Within DFT (r2SCAN), an O atom (bonded to 3 In and 1 Zn; 2.76 Å from the defect) at an O vacancy holding two H (charge 0; as two H on metals; the missing O was bonded to 3 In and 1 Zn; nearest metals In at 2.1 Å, In at 2.3 Å, Zn at 2.3 Å, In at 2.4 Å and Zn at 2.9 Å) in amorphous InGaZnO4 (a-InGaZnO4) (remark: such values missed their lab check; a learned potential made the glass; includes a lasting rearrangement of the glass) is found to have a ¹⁷O quadrupolar coupling constant C_Q of 1.57 MHz and an EFG asymmetry parameter η of 0.54.